Simulation summary

crystal	space group	system	method	remark	result
Ni₃PtCo₃	P6₃/m	-	PBEsol+DMFT	-	highest long-lived on-site d-electron moment in the paramagnetic (PM) phase 1.074 Bohr magnetons; largest unscreened (instantaneous) d-shell local moment 1.715 Bohr magnetons; quasi-particle mass in units of the bare band mass 2.468
RhAsTe	P2₁3	-	PBEsol+DMFT	-	highest long-lived on-site d-electron moment in the paramagnetic (PM) phase 0.000 Bohr magnetons; largest unscreened (instantaneous) d-shell local moment 1.160 Bohr magnetons
ZrV₂MgO₆	R3	-	PBEsol+DMFT	-	highest long-lived on-site d-electron moment in the paramagnetic (PM) phase 1.929 Bohr magnetons; largest unscreened (instantaneous) d-shell local moment 2.140 Bohr magnetons
GaCoGe	-	(110) thin film, ~10 Å thick, indexed on the ordered crystal's axes, outermost Co replaced by Mn	PBEsol+DMFT	-	highest long-lived on-site d-electron moment in the paramagnetic (PM) phase 3.187 Bohr magnetons; largest unscreened (instantaneous) d-shell local moment 3.387 Bohr magnetons
Sn₂TiZrS₈	P2/m	-	PBEsol+DMFT	-	highest long-lived on-site d-electron moment in the paramagnetic (PM) phase 0.048 Bohr magnetons; largest unscreened (instantaneous) d-shell local moment 1.401 Bohr magnetons
LaCo2SiN	Cmcm	-	PBEsol+DMFT	-	highest long-lived on-site d-electron moment in the paramagnetic (PM) phase 0.408 Bohr magnetons; largest unscreened (instantaneous) d-shell local moment 1.516 Bohr magnetons; quasi-particle mass in units of the bare band mass 1.620
edgarite (FeNb₃S₆)	P6₃22	-	PBEsol+DMFT	-	highest long-lived on-site d-electron moment in the paramagnetic (PM) phase 2.493 Bohr magnetons; largest unscreened (instantaneous) d-shell local moment 2.749 Bohr magnetons
Ni₂Co₃Ir	P3m1	-	PBEsol+DMFT	-	highest long-lived on-site d-electron moment in the paramagnetic (PM) phase 0.891 Bohr magnetons; largest unscreened (instantaneous) d-shell local moment 1.656 Bohr magnetons; quasi-particle mass in units of the bare band mass 2.121
orthorhombic ZnCu₂SiSe₄	-	Nb-on-Si substitution (NbSi), 1 of 4 replaced	PBEsol+DMFT	-	highest long-lived on-site d-electron moment in the paramagnetic (PM) phase 1.018 Bohr magnetons; largest unscreened (instantaneous) d-shell local moment 1.820 Bohr magnetons
CoIrGe₂	P4/mmm	(110) facet, 4.1-Å-thick slab	PBEsol+DMFT	-	highest long-lived on-site d-electron moment in the paramagnetic (PM) phase 0.927 Bohr magnetons; largest unscreened (instantaneous) d-shell local moment 1.580 Bohr magnetons; quasi-particle mass in units of the bare band mass 2.331
SrMgRh4	F-43m	-	PBEsol+DMFT	-	highest long-lived on-site d-electron moment in the paramagnetic (PM) phase 0.146 Bohr magnetons; largest unscreened (instantaneous) d-shell local moment 1.184 Bohr magnetons
Ni₅Pt₅Co₂	C2/m	-	PBEsol+DMFT	-	highest long-lived on-site d-electron moment in the paramagnetic (PM) phase 1.376 Bohr magnetons; largest unscreened (instantaneous) d-shell local moment 1.829 Bohr magnetons
FeNbP	Pnma	-	PBEsol+DMFT	-	highest long-lived on-site d-electron moment in the paramagnetic (PM) phase 0.122 Bohr magnetons; largest unscreened (instantaneous) d-shell local moment 1.703 Bohr magnetons; quasi-particle mass in units of the bare band mass 1.247
CoLaGeN	P4/nmm	-	PBEsol+DMFT	-	highest long-lived on-site d-electron moment in the paramagnetic (PM) phase 0.160 Bohr magnetons; largest unscreened (instantaneous) d-shell local moment 1.399 Bohr magnetons; quasi-particle mass in units of the bare band mass 1.287
CrMoW₂N₄	P6̄m2	-	PBEsol+DMFT	-	highest long-lived on-site d-electron moment in the paramagnetic (PM) phase 0.779 Bohr magnetons; largest unscreened (instantaneous) d-shell local moment 2.061 Bohr magnetons; quasi-particle mass in units of the bare band mass 1.415
Co₇Fe₃	P6̄m2	Zn-on-Co substitution (ZnCo) (site 1 of 4), with 14.3% zinc	PBEsol+DMFT	-	highest long-lived on-site d-electron moment in the paramagnetic (PM) phase 1.293 Bohr magnetons; largest unscreened (instantaneous) d-shell local moment 2.146 Bohr magnetons
RhFe₄Cr	F4̄3m	neutral Rh-on-Cr antisite (RhCr), calculated in a cell of 24 atoms	PBEsol+DMFT	-	highest long-lived on-site d-electron moment in the paramagnetic (PM) phase 1.509 Bohr magnetons; largest unscreened (instantaneous) d-shell local moment 2.662 Bohr magnetons
InFe₇CN	F4̄3m	-	PBEsol+DMFT	-	highest long-lived on-site d-electron moment in the paramagnetic (PM) phase 2.857 Bohr magnetons; largest unscreened (instantaneous) d-shell local moment 2.988 Bohr magnetons
CrTi₃Zr₂N₆	P1̄	Pb-on-Zr substitution (PbZr), 1 of 4 replaced	PBEsol+DMFT	-	highest long-lived on-site d-electron moment in the paramagnetic (PM) phase 2.398 Bohr magnetons; largest unscreened (instantaneous) d-shell local moment 2.749 Bohr magnetons
NiCoW₂	C2/m	(010) facet, 6.9-Å-thick slab	PBEsol+DMFT	-	highest long-lived on-site d-electron moment in the paramagnetic (PM) phase 0.590 Bohr magnetons; largest unscreened (instantaneous) d-shell local moment 1.531 Bohr magnetons; quasi-particle mass in units of the bare band mass 1.487
NiPtBa₂	R3m	-	PBEsol+DMFT	-	highest long-lived on-site d-electron moment in the paramagnetic (PM) phase 0.190 Bohr magnetons; largest unscreened (instantaneous) d-shell local moment 0.957 Bohr magnetons
AlPtMnTi	F4̄3m	-	PBEsol+DMFT	-	highest long-lived on-site d-electron moment in the paramagnetic (PM) phase 0.139 Bohr magnetons; largest unscreened (instantaneous) d-shell local moment 1.752 Bohr magnetons
Ni₂SrTeO₆	R3	neutral Te vacancy (VTe), calculated in a cell of 40 atoms	PBEsol+DMFT	doubtful: a label or description may not fit the structure that was computed	highest long-lived on-site d-electron moment in the paramagnetic (PM) phase 1.835 Bohr magnetons; largest unscreened (instantaneous) d-shell local moment 1.883 Bohr magnetons
Al₄Fe₇Ge₆	Im3̄m	Cu-on-Fe substitution (CuFe) (6-fold site), 1 of 14 replaced	PBEsol+DMFT	-	highest long-lived on-site d-electron moment in the paramagnetic (PM) phase 1.032 Bohr magnetons; largest unscreened (instantaneous) d-shell local moment 1.909 Bohr magnetons
V₂WTaSe₈	Imm2	Sb-on-vanadium substitution (Sb_V), 1 of 4 replaced	PBEsol+DMFT	-	highest long-lived on-site d-electron moment in the paramagnetic (PM) phase 0.755 Bohr magnetons; largest unscreened (instantaneous) d-shell local moment 1.960 Bohr magnetons
CuNi₃Pt₁₂	P4/mmm	Ag-on-Pt substitution (AgPt) (site 3 of 5), with 8.33% silver	PBEsol+DMFT	-	highest long-lived on-site d-electron moment in the paramagnetic (PM) phase 0.470 Bohr magnetons; largest unscreened (instantaneous) d-shell local moment 1.060 Bohr magnetons
IrFeCaP₂	I4̄m2	neutral P-on-Fe antisite (PFe), calculated in a cell of 25 atoms	PBEsol+DMFT	-	highest long-lived on-site d-electron moment in the paramagnetic (PM) phase 0.338 Bohr magnetons; largest unscreened (instantaneous) d-shell local moment 1.685 Bohr magnetons
CrIr2Rh	Ama2	(100) surface, 8.5 Å film	PBEsol+DMFT	-	highest long-lived on-site d-electron moment in the paramagnetic (PM) phase 2.671 Bohr magnetons; largest unscreened (instantaneous) d-shell local moment 3.240 Bohr magnetons
CuCoTi₂	P4mm	(110) facet, 6.4-Å-thick slab	PBEsol+DMFT	-	highest long-lived on-site d-electron moment in the paramagnetic (PM) phase 0.397 Bohr magnetons; largest unscreened (instantaneous) d-shell local moment 1.734 Bohr magnetons; quasi-particle mass in units of the bare band mass 1.403
BiCo₂MgO₆	R3	-	PBEsol+DMFT	-	highest long-lived on-site d-electron moment in the paramagnetic (PM) phase 0.433 Bohr magnetons; largest unscreened (instantaneous) d-shell local moment 1.369 Bohr magnetons
YHfCo4	F-43m	-	PBEsol+DMFT	-	highest long-lived on-site d-electron moment in the paramagnetic (PM) phase 0.321 Bohr magnetons; largest unscreened (instantaneous) d-shell local moment 1.498 Bohr magnetons
Fe₂Tb₂CSi₂	C2/m	-	PBEsol+DMFT	-	highest long-lived on-site d-electron moment in the paramagnetic (PM) phase 0.131 Bohr magnetons; largest unscreened (instantaneous) d-shell local moment 1.698 Bohr magnetons; quasi-particle mass in units of the bare band mass 1.177